Within MACE-MPA-0 (machine-learned potential), a neutral O monovacancy (next to 2 Cu) in Ag₃Cu₅O₄ [Cm, #8] (24-atom cell, from the pure elements) is found to have an E_f of 1.97 eV.
Within SevenNet-0 (machine-learned potential), a neutral Sb-on-In antisite defect in InGaAlSb₃ [Imm2, #44] (under +2% of biaxial strain in the (100) plane ({100} on the underlying tetragonal axes), 30-atom cell, from the pure elements) is found to have an E_f of 0.70 eV.
A neutral N vacancy (next to 2 Hf, 2 Nb and 2 Zr) in Hf2Zr3NbN6 [P2/m] (24-atom cell, from the pure elements) was studied in DFT (PBE) (remark: doubtful: it includes the strain energy of another functional's geometry), where its E_f equals 2.88 eV.
Within r2SCAN meta-GGA, a neutral O monovacancy in a sheet of lead(II) oxide (36-atom cell, O-rich) (remark: doubtful: it includes the strain energy of another functional's geometry) is found to have an E_f of 3.94 eV.
Within DFT (PBE), a neutral Sr monovacancy in SrSiN₂ [P2₁/c, #14] (32-atom cell, from the pure elements) is found to have an E_f of 5.21 eV.
Within PET-OMAD-S (machine-learned potential), a neutral Y interstitial in rock-salt YAs [Fm-3m] (32-atom cell, Y-rich) is found to have an E_f of 4.08 eV.
A neutral W vacancy in WRuSi [P31m] (27-atom cell, from the pure elements) was studied in MACE-MPA-0 (machine-learned potential), where its E_f equals 1.05 eV.
Within r2SCAN meta-GGA, a neutral Ga monovacancy (site 1 of 4) in InGa₂As₃ [P1, #1] (24-atom cell, from the pure elements) (remark: doubtful) is found to have an E_f of 3.50 eV.
Within RPBE, a neutral Co-on-Rh antisite defect in RhCo [R-3m, #166] (32-atom cell, Rh-rich) (remark: doubtful: it includes the strain energy of another functional's geometry) is found to have an E_f of -0.25 eV.
Within DFT (PBEsol), a neutral In-on-Al antisite defect (site 2 of 2) in ordered In₀.₅Al₁.₅O₃ [R-3, #148] (30-atom cell, from the pure elements) (remark: doubtful) is found to have an E_f of 4.94 eV.
A neutral As-on-Ga antisite defect (site 1 of 4) in Ga₄Al₂As₅N [Pm, #6] (24-atom cell, from the pure elements) was studied in revTPSS (remark: doubtful: it includes the strain energy of another functional's geometry), where its E_f equals 1.55 eV.
A neutral Si monovacancy (site 6 of 7) in TaW₃GeSi₇ [Cm, #8] (36-atom cell, from the pure elements) was studied in DFT (PBE), where its E_f equals 2.76 eV.